Computed values

* a-InGaZnO4, O atom (bonded to 1 Ga and 2 Zn; 2.81 Å from the defect) at an O vacancy holding one H (charge -1; as H on metal; the missing O was bonded to 2 Ga and 2 Zn; nearest metals Zn at 2.0 Å, Ga at 2.0 Å, Zn at 2.0 Å, Ga at 2.4 Å and Zn at 3.3 Å): HSE06 on r2SCAN geometries (remark: such values missed their lab check; a learned potential made the glass; metals trap two of the electrons, and in HSE06 such forms are almost never as stable as charge +1) quadrupole coupling C_Q of ¹⁷O 5.15 MHz